Calculated properties

formula  symmetry  case  method  remark  result
Ga3AlP4  P-43m  Hf on Ga's site, an ordered alloy, in the growth that favours it most, with chemical potentials relative to the elements of -1.82 eV for Hf and 0 eV for Ga  r²SCAN with HSE06 band edges  not checked against measurements  formation energy in the +1 charge state with the Fermi level at the valence band maximum 1.23 eV; formation energy in the -1 charge state with the Fermi level at the valence band maximum 5.13 eV; defect formation energy with EF halfway between the VBM and CBM 2.37 eV
substrate-free ZrO2 film 5 cation layers thick, cut parallel to the (211) plane of the antipolar Pbca crystal  -  indices w.r.t. 10.1×5.3×5.1 Å cell, O swapped for 2 F on both sides, 4× per side per 91 Å²  one-shot HSE06 on r²SCAN+rVV10 orbitals and geometries  not checked against measurements; the k-mesh can miss a band edge  ionization energy averaged over both surfaces 9.00 eV; average electron affinity (EA) of the top and bottom surfaces 3.41 eV; calculated band gap (counting any surface states) 5.59 eV
HfO4Si  I41/amd, #141  (Si_Hf + P_Si) complex, charge 0, spin 1/2, about C1 symmetry, nucleus: O with 1 Si at 1.62 Å and 1 Hf at 2.18 Å, 2.3 Å from the atom with the most spin  DD-PBE0 on HSE06 geometries  -  ¹⁷O Fermi contact term -114 MHz; ¹⁷O dipolar hyperfine coupling T (A∥ = a_iso + 2T) -9.18 MHz; nuclear quadrupole coupling constant of ¹⁷O 3.35 MHz; spin-up minus spin-down electron count in the atom's Voronoi cell 0.072 electrons
GaSb  F-43m, #216  shear plane (111), shear direction [11-2], constant isotropic confining pressure 8 GPa, all other stresses relaxed, stress and strain zeroed after pressurization  r2SCAN  -  Ga-Sb bond length (most elongated bond of this type) under a shear strain of 17.5% 2.581 Å; Ga-Sb bond length (most elongated bond of this type) under a shear strain of 21% 2.584 Å; Ga-Sb bond length (most elongated bond of this type) under a shear strain of 24.5% 2.589 Å; Ga-Sb bond length (most elongated bond of this type) under a shear strain of 28% 2.593 Å
near-surface F out-diffusion in Pd(111)  -  F coverage 1.7 nm⁻², outward, lowest-energy site at 2.15–4.3 Å depth → lowest-energy surface site  rev-vdW-DF2 + harmonic transition-state theory  not checked against measurements; a host atom moved far off its site; the saddle leads to a state with a displaced host atom  log10 k (k in s⁻¹) at 200 °C 3.9; log10 k (k in s⁻¹) at 300 °C 5.4; log10 k (k in s⁻¹) at 400 °C 6.4
Si–O scission by H2F3⁻(aq) in Si(OH)3-OPO(OH)2 (PSG cluster model)  -  microsolvated by 3 extra waters, 1 mol/L etchant, associative route  ωB97M-V/SMD//B3LYP-D4  this method missed its lab check  Δ‡G at 25 °C (greatest increase from the reactants or any preceding local minimum) 37.1 kJ mol⁻¹; decadic logarithm of the Eyring–Polanyi rate per bond in s⁻¹ at 25 °C with etchant at 1 mol dm⁻³ 6.3
Al  Fm-3m, #225  interstitial aluminum atom at the 1/2⟨110⟩ edge dislocation, b = 1/2⟨110⟩, line direction ⟨112⟩, slip plane (111), defect spacing of 9.8 Å along the line  PBEsol  the same calculation in r2SCAN missed its lab check; may not be converged with the cell's size  binding energy to the dislocation (positive = attractive) 2.17 eV
Mo  Im-3m  Pt on Mo's site at the ⟨100⟩ edge dislocation, Burgers vector ⟨100⟩, line along ⟨011⟩, glide plane (011), one defect per 8.9 Å of line  PBEsol  the same calculation in r2SCAN missed its lab check in other metals  binding energy to the dislocation (positive = attractive) 1.39 eV
GaInO4Zn  P2/m, #10  (V_In + Mg_Zn) complex, cation-ordered model, 6-fold O-coordinated In site, mean neighbour distance 2.19 Å, spin moment 1 μB at charge -2 and 0 μB at charge -3  r2SCAN  the same atoms are lower as another defect; the pair isn't bound at some charges  configuration coordinate displacement ΔQ for the -2/-3 transition 1.18 amu^½ Å; maximum atomic displacement between charge states -2 and -3 0.07 Å
ZB Al0.75Sc0.25N containing 8.33% calcium and 8.33% hafnium (cation basis)  -  σ = 0, single SQS configuration, Al28Sc12Hf4Ca4N48  HSE06 on r²SCAN+rVV10 geometries  not checked against measurements  energy difference from the wurtzite phase, E − E_wurtzite 130.8 meV per formula unit
2-atom Bi cluster on the bare InP(110) surface  -  most stable structure located, not reacted with the substrate  rev-vdW-DF2  the same calculation in r2SCAN+rVV10 missed its lab check  energy gain per atom on clustering of isolated adatoms (positive if clustering is favourable) 0.25 eV; energy cost of splitting off one atom as an isolated adatom 0.50 eV; Eb/n relative to isolated gas-phase atoms (positive = bound) 2.36 eV
silver interstitial in amorphous La2Si2O7  -  defect charge -1, EF at mid-gap, mean over cells (lowest-energy site in each)  r2SCAN  not checked against measurements; a learned potential made the glass  solution energy relative to bulk Ag 3.09 eV; solution energy relative to a free Ag atom 0.22 eV
α-GaN  -  (Fe_Ga + Be_Ga) complex, charge 0, spin 3, about C1 symmetry, nucleus: Ga with 4 N at 1.93 to 1.95 Å, 5.52 Å from the atom with the most spin  HSE06  a state with opposed spins is lower; not HSE06's ground state; the isotropic part lacks core polarization  isotropic hf interaction constant a of ⁶⁹Ga -16.1 MHz; ⁶⁹Ga anisotropic hyperfine parameter b (A∥ = a + 2b) 0.12 MHz
first transition state for hydrolysis of the Si-O bond of the SiO2 cluster model Si(OH)F2-OSiH3 in aqueous solution  -  6 further explicit waters, in pure water, associative path; at this point: Si-O forms  ωB97M-V/SMD//B3LYP-D4  -  Wiberg index of the scissile Si–O bond to the leaving group 0.73; IAO net charge q(Si) of the central atom 2.00 e; q_IAO(leaving O) -1.02 e; Wiberg bond index of the forming Si–O bond 0.22
HfZrO4  Pc  Y on Zr's site, polar orthorhombic phase, Hf and Zr in alternate (001) planes, charge +1, spin 1, about C1 symmetry, nucleus: Y with 8 O at 2.14 to 3.04 Å, part of the defect, 2.38 Å from the atom with the most spin  r²SCAN on HSE06 geometries  a lower, rearranged state exists; the isotropic part lacks core polarization  ⁸⁹Y isotropic hyperfine coupling constant 2.24 MHz; ⁸⁹Y uniaxial hyperfine constant (A∥ − a_iso)/2 -0.33 MHz
aqueous cleavage of the Si-H bond of SiH3-H by F⁻ with NH4⁺  -  reactants plus 3 explicit H2O, preformed etchant complex conc. 1 M, associative mechanism  LC-ωPBE-D3(BJ)/SMD//B3LYP-D4  this method missed its lab check; the change with temperature is unreliable  base-10 logarithm of the per-bond Eyring rate in s⁻¹ at 80 °C and a pre-associated etchant concentration of 1 mol L⁻¹ -1.8
ordered Ga0.5Al0.5Sb  P-4m2, #115  point defect Ge_Ga, atomically ordered alloy  G0W0@r²SCAN + r²SCAN+rVV10 relaxation energies  not converged with the cell's size; spin-orbit coupling matters here, and is left out; not checked against measurements  trap level Et − Ev (+1/0) 1.10 eV
hexagonal BN  -  point defect N_B, at the measured lattice, charge -1, spin 1/2, about Cs symmetry, nucleus: N with 2 B at 1.38 Å, 2.19 Å from the atom with the most spin  PBEsol on HSE06 geometries  a lower, rearranged state exists; the sign means little, as η is near 1  e²Qq/h (¹⁴N) -1.73 MHz
Pt(PF3)2/PtSi(011) (b < a < c setting, Si-terminated) with 10.1 Si/nm² preadsorbed  -  simulation cell of 1.58 nm² in the surface plane  r²SCAN+rVV10//rev-vdW-DF2  the same calculation in rev-vdW-DF2 missed its lab check on clean surfaces  formation energy w.r.t. Pt(s) + HF(g) + PH3(g) + H2(g) -6.17 eV; change in adsorption energy relative to the clean surface (positive = weaker binding) -0.12 eV
the gas-phase dissociation WOCl4(OH2) → WOCl4 + H2O  -  -  CCSD(T)//ωB97X-D3(BJ)  not checked against measurements; some of this molecule's thresholds have a large triples correction  BDE at 0 K 0.61 eV
HfB2  P6/mmm  dissolved K, rich limits set by the pure elements or spontaneous vacancies, ignoring other compounds  PBEsol on r²SCAN geometries  the same calculation in r2SCAN missed its lab check; may not be converged with the cell's size; this route is in doubt  Q (V_Hf mechanism, equilibrium, Hf-rich, from the most stable site) 11.10 eV; activation energy for Hf-vacancy-mediated diffusion at equilibrium under B-rich conditions, referenced to the most stable site 7.87 eV
a-GaZnO (Ga:Zn = 2:1)  -  Ga atom (bonded to 4 O; 3.69 Å from the defect) at an O vacancy holding two H (charge 0; as two H on metals; the missing O was bonded to 2 Ga and 1 Zn; nearest metals Ga at 1.7 Å, Ga at 1.9 Å, Zn at 2.0 Å, Zn at 3.0 Å and Ga at 3.1 Å)  LAK on r²SCAN geometries  such values missed their lab check; a learned potential made the glass  ⁷¹Ga quadrupole coupling C_Q (eQV_zz/h) -23.7 MHz
zincblende GaP  -  (V_Ga + N_P) complex, charge -1, spin 1, about C3v symmetry, nucleus: Ga with 4 P at 2.36 to 2.39 Å, 2.36 Å from the atom with the most spin, mean of 6 alike  HSE06  the isotropic part lacks core polarization  isotropic hf interaction constant a of ⁶⁹Ga -8.11 MHz; ⁶⁹Ga anisotropic hyperfine parameter b (A∥ = a + 2b) 3.22 MHz
Ge-I  -  point defect Ti_i, at the measured lattice, charge +2, spin 1, about C3v symmetry, nucleus: Ge with 4 Ge at 2.44 to 2.45 Å, 5.02 Å from the atom with the most spin, mean of 3 alike  PBEsol on HSE06 geometries  -  spin-up minus spin-down electron count in the atom's Voronoi cell 0.008 electrons
chlorine adatom on Si-terminated NiSi2(111) bearing 5.2 preadsorbed chlorine atoms per square nanometre  -  simulation cell of 1.15 nm² in the surface plane  rev-vdW-DF2  -  net Bader charge of the adsorbate -0.70 e; work function change upon adsorption, ΔΦ 0.09 eV; largest harmonic frequency of the adsorbed species 328 cm^-1
amorphous Ga-Zn oxide (Ga:Zn = 5:1)  -  O atom (bonded to 3 Ga; 2.76 Å from the defect) at an O vacancy (charge 0; the missing O was bonded to 3 Ga; nearest metals Ga at 1.6 Å, Ga at 1.7 Å, Ga at 2.1 Å, Zn at 2.8 Å and Ga at 3.0 Å)  HSE06 on r²SCAN geometries  such values missed their lab check; a learned potential made the glass  electric quadrupole coupling constant C_Q of the O-17 nucleus 4.22 MHz
binding of neutral C4H6O6 to [RuO(OH)4] in water yielding [RuO2(C4H4O6)(H2O)] and 2 H2O  -  ligand, in any protonation state: L-tartrate  LC-ωPBE-D3(BJ)/SMD//B3LYP-D4 with no outer waters  not checked against measurements, and ωB97M-V/SMD's mean absolute error on binding constants is 9.3 log units  log10(Keq) at T = 25 °C 3.4
aqueous conversion of [Sb(O2)(OH)5]²⁻ (octahedral, singlet, ligand bound by 1 O) to [SbO(HO2)(OH)4]²⁻ (octahedral, singlet, ligand bound by 1 O, protonated at O)  -  balanced by liquid water; ligand, in any protonation state: peroxide  r²SCAN-D4/SMD//B3LYP-D4 with no outer waters  not checked against measurements  change in standard Gibbs free energy at 25 °C -1.1 kJ mol⁻¹
elementary step CH3OH* → CH2OH* + H* on F-covered Rh(111) with 11.9 preadsorbed F atoms per nm²  -  simulation cell of 1.01 nm² in the surface plane  optB88-vdW//rev-vdW-DF2  the same calculation in rev-vdW-DF2 missed its lab check on clean surfaces' barriers; the barrier may be too high, as the path starts above the reactants' lowest state; any barrier to entering the layer is left out; only an estimate, as no saddle converged  transition-state energy referenced to the vapor-phase reactant 0.15 eV
a-InZnO (In:Zn = 1:2)  -  O atom (bonded to 1 In and 3 Zn; 3.94 Å from the defect) at interstitial H (charge -1; as H on metal; nearest metals In at 1.8 Å, Zn at 1.9 Å, Zn at 2.1 Å, In at 2.9 Å and In at 2.9 Å)  r2SCAN  such values missed their lab check; a learned potential made the glass; usually not the lowest form at this charge  electric quadrupole coupling constant C_Q of the O-17 nucleus 1.78 MHz; electric-field-gradient (EFG) asymmetry η 0.77
β-Si3N4(0001) surface with 6.0 NH2 and 6.0 NH groups per nm²  -  C atom (in a molecule with no bond to the surface; bonded to 2 H, O and C; one of 3 alike) of intact adsorbed (3-aminopropyl)triethoxysilane, adsorption density 0.67 nm⁻²  r²SCAN on r²SCAN+rVV10 geometries  -  atoms-in-molecules (AIM) charge on C in the ground state 0.53 e; final-state partial charge on C from Bader analysis, including the charge of the core hole -0.56 e; adsorbate Bader electron gain in the core-hole state (overstates charge transfer) 0.06; initial-state C 1s CLS range over like atoms (max − min) 0.16 eV
o-Hf0.5Zr0.5O2 (Pca2_1) anion-doped with Se on 1.56% of the anion sublattice  -  σ = 0, single SQS configuration, Hf16Zr16O63Se  r²SCAN+rVV10  -  average low-frequency dielectric constant at constant strain 23.6; εaa(0) at fixed strain, a being the long axis 21.1; b-axis static k value at fixed strain 25.3; low-frequency dielectric constant along [001], the polar axis, at constant strain 24.3